Calculated properties

crystal	space group	method	result
FeH2C8O8F12	P-1, triclinic	r2SCAN+U+rVV10	mean Bader effective charge Q_B of Fe 1.62 e; mean Bader effective charge Q_B of H 0.67 e; mean Bader effective charge Q_B of C 1.87 e; mean Bader effective charge Q_B of O -1.24 e; mean Bader effective charge Q_B of F -0.67 e
CrRu5Al4	P4/mmm, tetragonal	DFT (r2SCAN)	mean Bader effective charge Q_B of Cr 0.88 e; mean Bader effective charge Q_B of Ru -1.83 e; mean Bader effective charge Q_B of Al 2.06 e
Sc8NSe3S3	R-3m, rhombohedral	DFT (r2SCAN)	mean Bader effective charge Q_B of Sc 1.54 e; mean Bader effective charge Q_B of N -2.13 e; mean Bader effective charge Q_B of Se -1.57 e; mean Bader effective charge Q_B of S -1.81 e
PdAg6Au12	R-3, rhombohedral	DFT (r2SCAN)	mean Bader effective charge Q_B of Pd -0.06 e; mean Bader effective charge Q_B of Ag 0.20 e; mean Bader effective charge Q_B of Au -0.10 e
MgAg2Au2Ga	Pmc2_1, orthorhombic	DFT (r2SCAN)	mean Bader effective charge Q_B of Mg 1.61 e; mean Bader effective charge Q_B of Ag 0.04 e; mean Bader effective charge Q_B of Au -1.07 e; mean Bader effective charge Q_B of Ga 0.46 e
Zr10NiSnSb4	I422, tetragonal	DFT (r2SCAN)	mean Bader effective charge Q_B of Zr 1.00 e; mean Bader effective charge Q_B of Ni -1.56 e; mean Bader effective charge Q_B of Sn -1.50 e; mean Bader effective charge Q_B of Sb -1.73 e
Y4BBr6	Pbam, orthorhombic	r2SCAN+rVV10	mean Bader effective charge Q_B of Y 1.79 e; mean Bader effective charge Q_B of B -2.58 e; mean Bader effective charge Q_B of Br -0.76 e
Ca2Ag5	Ibam, orthorhombic	DFT (r2SCAN)	mean Bader effective charge Q_B of Ca 1.38 e; mean Bader effective charge Q_B of Ag -0.55 e
Ag2TiV2Te6	C2/m, monoclinic	r2SCAN+rVV10	mean Bader effective charge Q_B of Ag 0.29 e; mean Bader effective charge Q_B of Ti 1.50 e; mean Bader effective charge Q_B of V 1.13 e; mean Bader effective charge Q_B of Te -0.72 e
Ba2ScNpS6	P2_1/c, monoclinic	r2SCAN+rVV10	mean Bader effective charge Q_B of Ba 1.53 e; mean Bader effective charge Q_B of Sc 1.87 e; mean Bader effective charge Q_B of Np 2.04 e; mean Bader effective charge Q_B of S -1.16 e
KCoZnH6	P312, trigonal	DFT (r2SCAN)	mean Bader effective charge Q_B of K 0.84 e; mean Bader effective charge Q_B of Co 0.48 e; mean Bader effective charge Q_B of Zn 0.92 e; mean Bader effective charge Q_B of H -0.37 e
YCu6Al5	Fddd, orthorhombic	DFT (r2SCAN)	mean Bader effective charge Q_B of Y 1.63 e; mean Bader effective charge Q_B of Cu -1.28 e; mean Bader effective charge Q_B of Al 1.21 e